Calculated properties

At the r2SCAN+rVV10 level, CoCp2 adsorbed on Si(100)-(2×1), with one Cl on each dimer atom (coverage 0.85 per nm², intact) (remark: the gap nearly closes, so it's sensitive to the cell and method) shows a deformation energy of the surface of 0.06 eV, a deformation energy of the adsorbate of 0.06 eV, an interaction energy of the deformed adsorbate and surface of -1.03 eV and a nonlocal dispersion term of the adsorption energy of -0.39 eV.
According to B2GP-PLYP-D3(BJ)//ωB97X-D3(BJ), gaseous CH2=C=O (name: ketene) (remark: not checked against measurements; the ion is at best metastable) has an anion vertical detachment energy of 0.94 eV.
At the HSE06 level, the Er_Zn defect in Ga1 In1 O4 Zn1 (space group R3m, rhombohedral) (ordered approximant, net defect charge +1 e) (remark: its small supercell probably lowers the symmetry) shows an on-site force constant of Er (softest direction) of 20.9 eV/Å², an on-site force constant of Er (intermediate direction) of 21.0 eV/Å² and an on-site force constant of Er (stiffest direction) of 22.1 eV/Å².
At the LDA on r2SCAN geometries level, the antiphase boundary on (110) in ZnS (space group F-43m) (after sliding sideways from the ideal structure, under 3% compressive strain along the plane's normal, counting the work against that constant stress) (remark: not checked against measurements) shows a fault energy of 2429 mJ/m².
At the transition-state theory on rev-vdW-DF2//r2SCAN+rVV10 level, the reaction Ru(EtCp)2 → C14H17Ru* + H* (by C-H scission; Ru(EtCp)2 = bis(ethylcyclopentadienyl)ruthenium) at a full inhibitor layer of acetic acid (bound by AcOH → C2H3O2* + ½ H2; 7.6 per nm²) on Ru (0001), bare (at a gas pressure of 10 Pa, in a 1.57 nm² simulation cell) (remark: not checked against measurements; from a constrained structure, not a true saddle; the final products' energy is unknown; the inhibitors move aside, over an unknown barrier; with estimated vibrations) shows a log10 of the net rate per site in s⁻¹, ignoring competing reactions (150 °C) of -39.2, a log10 of the net rate per site in s⁻¹, ignoring competing reactions (250 °C) of -32.0 and a log10 of the net rate per site in s⁻¹, ignoring competing reactions (350 °C) of -27.1.
According to transition-state theory on ωB97M-V//r2SCAN+rVV10, the reaction Hf(NMe2)4 → Hf(NMe2)3* + NMe2* (opening one of the surface's Si-N bonds; Hf(NMe2)4 = tetrakis(dimethylamido)hafnium) on a-Si3N4 surface at coverages of 4.3 nm⁻² for F and 4.3 nm⁻² for NH (at a gas pressure of 10 Pa, in a 1.16 nm² simulation cell) (remark: r2SCAN+rVV10 missed its lab check on sticking probabilities; crowded by its periodic images; its edge-sharing tetrahedra may be unusually reactive; one patch of a glass that a learned potential made; the product can fall back, so it assumes a further step that takes 1 s; the saddle may be that of another motion; the slab has a lower form) has a log10 of the net rate per site in s⁻¹, ignoring competing reactions (150 °C) of -0.2, a log10 of the net rate per site in s⁻¹, ignoring competing reactions (250 °C) of -3.4, a log10 of the net rate per site in s⁻¹, ignoring competing reactions (350 °C) of -5.6 and a log10 of the net rate per site in s⁻¹, ignoring competing reactions (450 °C) of -7.2.
At the PBEsol + Landauer transport level, Co at the Σ13 (431)[-111] symmetric tilt grain boundary in fcc Cu (substituting for Cu, 3.07 solute atoms per nm²) (remark: the same calculation in r2SCAN missed its lab check on pure metals' clean boundaries; the functionals differ widely on the added resistance; what a magnetic solute adds depends strongly on the functional; may not be converged) shows a specific resistance of one spin channel alone (spin up) of 0.353 fΩ m² and a specific resistance of one spin channel alone (spin down) of 1.80 fΩ m².
At the PBEsol on r2SCAN+rVV10 geometries level, a vacancy of O at the 180° domain wall on (100) in polar orthorhombic (Pca21) HfO2 (with the tetragonal pattern reversed and the polar layers in register, charge 0, defect at (0.25, 0.75, 0.25) of the non-polar parent's cell, 3-fold O site, one defect per 51 Å² of wall, wall moving with oxygen crossing the cation plane) (remark: not checked against measurements) shows a barrier for the same area of wall without the defect of 0.103 eV.
At the RPBE on r2SCAN+rVV10 geometries level, a single Al adatom on free-standing pristine graphene under 2% biaxial tensile strain (remark: not checked against measurements) shows a barrier to pass through the sheet from where it lands of 8.32 eV.
At the HSE06 on r2SCAN geometries level, an In atom (bonded to 5 O; 3.49 Å from the defect) at an O vacancy holding one H (charge -1; as H on metal; the missing O was bonded to 1 In, 2 Ga and 1 Zn; nearest metals Zn at 1.8 Å, In at 2.2 Å, Ga at 2.4 Å, Ga at 3.1 Å and Zn at 3.4 Å) in a-In–Ga–Zn–O with cation ratio In:Ga:Zn = 1:2:1 (remark: such values missed their lab check, which had only other elements; a learned potential made the glass; it may ionize in a larger cell; metals trap two of the electrons, and in HSE06 such forms are almost never as stable as charge +1) shows a quadrupole coupling C_Q of ¹¹⁵In of -286 MHz.
According to transition-state theory on rev-vdW-DF2//r2SCAN+rVV10, MoCl5 adsorbed on a full inhibitor layer of aniline (bound by aniline + OH* → C6H6N* + H2O; 4.5 per nm²), less one molecule per cell, on amorphous Al2O3 film surface with an areal OH density of 7.2/nm² (slab cell with a surface area of 1.11 nm²) (remark: not checked against measurements; one patch of a glass that a learned potential made; the adsorbed precursor has a lower state, perhaps behind a barrier; the slab has a lower form; with estimated vibrations) has a Arrhenius activation energy of molecular desorption (400 °C) of 0.47 eV, a log10 of the rate constant of molecular desorption in s⁻¹ (250 °C) of 12.0 and a log10 of the rate constant of molecular desorption in s⁻¹ (400 °C) of 13.0.
At the r2SCAN level, TiN(001)/m-HfO2(010)/TiN(001) stack with 3.7 excess O nm⁻² and an interstitial H (sheet concentration of 9.4×10¹³ cm⁻² in monoclinic-phase HfO2, located 10.9 Å from the electrode's outer atomic plane at interface 1) (remark: one site in one model; includes a wider rearrangement of the stack; only one void was searched; not checked against measurements) shows a formation energy at the electrode's Fermi level (against H2 molecules) of 1.02 eV.
According to PBE0-D3(BJ)//ωB97X-D3(BJ), the gas-phase reaction SiCl(CH3)3 + SiH(OSiH3)3 → Si(CH3)3(Si(OSiH3)3) + HCl (second reactant: a molecular model of a hydride; surface modeled: silica) (remark: not checked against measurements) has an activation enthalpy at 298 K (from separated reactants, singlet path) of 207.4 kJ/mol.
According to r2SCAN+rVV10 with HSE06 band edges, interstitial Cl in 1T-HfS2 (space group P-3m1) (with the pure elements as reservoirs) (remark: a lower state may be missing; the guest may have taken a host atom's site; not converged with the cell's size; not checked against measurements) has a formation energy with Fermi level in mid gap of 0.65 eV and a most stable charge with Fermi level in mid gap of 1 e.
According to r2SCAN, an O atom (bonded to 3 In and 1 Zn; 3.62 Å from the defect) at an O vacancy (charge +2; the missing O was bonded to 1 In, 1 Ga and 1 Zn; nearest metals Ga at 2.1 Å, Zn at 2.1 Å, In at 2.3 Å, In at 3.7 Å and In at 3.8 Å) in a-In–Ga–Zn–O with cation ratio In:Ga:Zn = 2:1:1 (remark: such values missed their lab check; a learned potential made the glass) has a quadrupole coupling C_Q of ¹⁷O of 3.10 MHz and a field-gradient asymmetry η of 0.65.
At the r2SCAN+rVV10 + harmonic transition-state theory on rescaled r2SCAN geometries and vibrations level, O migration by the interstitial mechanism in TiSi2 (space group Cmcm) (in the fastest direction, along [001], under 1 bar each of H2O and H2, as if the solution stayed dilute and no compound formed) (remark: not checked against measurements; reaching this path from the most stable site may cost more) shows a log10 of the permeability in atoms/(m s) (100 °C) of -10.3, a log10 of the permeability in atoms/(m s) (400 °C) of 3.3 and a log10 of the permeability in atoms/(m s) (800 °C) of 9.7.
According to HSE06 on r2SCAN geometries, an In atom (bonded to 5 O at 2.02 to 2.29 Å) in a-In–Ga–Zn–O with cation ratio In:Ga:Zn = 4:1:1 (defect-free, melt-quenched sample 1) (remark: such values missed their lab check, which had only other elements; a learned potential made the glass) has a quadrupole coupling C_Q of ¹¹⁵In of -256 MHz.
According to LDA, In/P co-substituted rutile TiO2 (1 In and 1 P per 8 f.u., each replacing one Ti) (Cm symmetry, lowest in energy of the configurations tested, zero-stress cell, axes as in ideal rutile (a ≤ b), single domain at constant strain and 0 K) (remark: the same calculation in r2SCAN+rVV10 missed its lab check; the cell is polar, so this may be a frozen ferroelectric's response; undoped rutile TiO2 comes out much too soft) has a permittivity between fields of ±1 MV/cm (along b) of 104, a polarization induced by 1 MV/cm (along b, in the stiffer sense) of 8.07 μC/cm², an energy density stored at 1 MV/cm (along b, in the stiffer sense) of 3.85 J/cm³, a polarization induced by 1 MV/cm (along b, in the softer sense) of 10.12 μC/cm² and an energy density stored at 1 MV/cm (along b, in the softer sense) of 5.05 J/cm³.
At the ωB97M-V//ωB97X-D3(BJ) level, the gas-phase dissociation GeMe3(acac)⁻ → GeMe2(acac) + CH3⁻ (acac: acetylacetonato) (remark: not checked against measurements; the ion is at best metastable) shows a dissociation energy at 0 K of 2.45 eV.
According to r2SCAN, Al on Hf's site in a stack of amorphous HfO2 between TaN(001) electrodes with 4.8 more O per nm² (9.7 Å from the electrode's outer plane at interface 1, in the amorphous HfO2, at a site bonded to 7 O, 8.0×10¹³ per cm²) (remark: one site in one model; includes a wider rearrangement of the stack; not checked against measurements) has a formation energy at the electrode's Fermi level (against fcc Al and hcp Hf) of 0.34 eV.
At the r2SCAN+rVV10 level, an antiparallel bilayer of ZrS2 on H-MoTe2 with its upper layer shifted 7/12 of the cell's long diagonal from AbA AcB stacking (sites lettered from the bottom, anions in capitals, strained to a common lattice, AbA BaC is at 1/3) (remark: not checked against measurements; rough, as the gap is nearly or fully closed) shows an energy relative to AbA BaC stacking of -2.86 meV per unit cell, an interlayer spacing between the facing atomic planes of 3.297 Å and an electrostatic potential step (vacuum above minus below) of -287.4 mV.
According to r2SCAN+rVV10 on rescaled r2SCAN geometries, one H atom captured by the N monovacancy in Hf1 N1 (space group Fm-3m, cubic) (remark: not checked against measurements) has a log10 of the vacancies per host atom needed to trap half of the H (100 °C) of -24.9, a log10 of the vacancies per host atom needed to trap half of the H (400 °C) of -14.0 and a log10 of the vacancies per host atom needed to trap half of the H (800 °C) of -9.0.
At the PBEsol level, the NbOI2-type NbOCl2 monolayer (at +2% strain along the metal-oxygen chain axis with the other axis held, relaxed from a polar start) (remark: not checked against measurements) shows a lattice constant along the metal-oxygen chain axis of 3.946 Å, a lattice constant along the halogen-bridged axis of 6.650 Å, a thickness between its outer atomic planes of 3.85 Å, a metal dimerization (long minus short metal-metal distance across the halogen bridges) of 0.792 Å, an in-plane 2D polarization of 204 pC/m and an effective charge of a metal atom over its polar displacement of 9.3 e.
According to transition-state theory on HSE06-D3(BJ)//r2SCAN+rVV10, the reaction O-H* + Hf(NMe2)4 → O-Hf(NMe2)3* + HNMe2 (Hf(NMe2)4 = tetrakis(dimethylamido)hafnium) at a full inhibitor layer of dichlorodimethylsilane (bound by SiMe2Cl2 + H* → SiC2H6Cl* + HCl; 2.8 per nm²), less one molecule per cell, on amorphous SiO2 film surface with an areal OH density of 4.1/nm² (at a gas pressure of 10 Pa, in a 1.45 nm² simulation cell) (remark: not checked against measurements; from a constrained structure, not a true saddle; one patch of a glass that a learned potential made; the slab has a lower form; with estimated vibrations) has a log10 of the net rate per site in s⁻¹, ignoring competing reactions (150 °C) of 1.7, a log10 of the net rate per site in s⁻¹, ignoring competing reactions (250 °C) of 0.3 and a log10 of the net rate per site in s⁻¹, ignoring competing reactions (350 °C) of -0.6.
According to DD-r2SCAN, the Re_In defect in bixbyite In2O3 (charge-state-specific ground-state geometry) (remark: its two charges lie on unlike sites or axes; not checked against measurements) has a transition level above valence band (+2/+1) of 2.31 eV, a pressure coefficient of the transition level's height above the valence band (+2/+1) of -5 meV/GPa and a pressure coefficient of the transition level's depth below the conduction band (+2/+1) of 41 meV/GPa.
According to B3LYP-D4/C-PCM, the second Si–N cleavage intermediate of SiF3-NHSi(OH)3 (SiN_x cluster model) in water with HF2⁻ as the attacking species (3 further explicit waters, etchant at 1 mol/L, associative path; at this point: adduct) has a Si-N distance (bond to the leaving group) of 1.913 Å.
At the LDA level, wurtzite AlN doped with Hf (6.25% of cation sites), charge-compensated by cation vacancies (2.08% of cation sites) ((0001) film, 0% epitaxial strain, one Al44Hf3N48 SQS supercell) (remark: the same calculation in r2SCAN+rVV10 missed its lab check) shows an electromechanical coupling kt² of 10.8 %.
At the HSE06 ΔSCF level, an O atom (bonded to 1 H at 0.97 Å and 2 Hf at 2.19 Å; bonded to the added H; 0.7 Å into the monoclinic HfO2 from the interface) at an O vacancy with added 2 H (charge +4; 1.6 Å into the monoclinic HfO2 from the interface) in a stack of monoclinic HfO2(001) on amorphous SiO2 (remark: atoms' shifts narrowly missed their lab check; one small model of the interface; the passivant doesn't stay bonded at the defect) shows a core-level O 1s binding-energy shift (relative to the same atom without the defect) of 3.74 eV.
According to ωB97M-V//ωB97X-D3(BJ), the gas-phase dissociation NsBu2⁻ → CH3CH2CH(CH3)NC(CH3)CH2CH3 + H⁻ (parent molecule: di-sec-butylaminyl radical) (remark: not checked against measurements) has a dissociation energy at 0 K of 1.27 eV.
At the r2SCAN+rVV10 level, antipolar orthorhombic (Pbca) Hf0.5Zr0.5O2 with Gd on 6.25% of the cation sites and Ta on 6.25% of the cation sites (stress-free, one quasi-random Hf14Zr14Gd2Ta2O64 cell) shows an effective coordination number of Ta of 6.8, a mean bond length of Ta of 2.052 Å, an effective coordination number of O of 3.4 and a mean bond length of O of 2.138 Å.
At the optB88-vdW//rev-vdW-DF2 level, the reaction Ti(HI)NI2* → TiNI2* + HI* on N/Ti-terminated TiN(100) (remark: the same calculation in rev-vdW-DF2 missed its lab check; a bond is so stretched that an adsorbate may be little more than its pieces) shows an activation barrier from the adsorbed reactant of 0.21 eV.
According to harmonic transition-state theory on r2SCAN+rVV10//rev-vdW-DF2, *AlH3Br → *AlH2Br + *H over Mo(110) (remark: the same calculation in rev-vdW-DF2 missed its lab check on barriers) has a log10 of the backward rate constant in s⁻¹ (300 °C, per site at unit coverages) of 11.4.